First-principles data

DFT (r2SCAN) run on RuNiSi (Pnma), (001) slab, 10.4 Å film finished: average nearest-neighbor distance = 2.318 Å, separation of the film's two opposite outermost atomic planes = 9.401 Å, minimum nearest-neighbour distance = 2.204 Å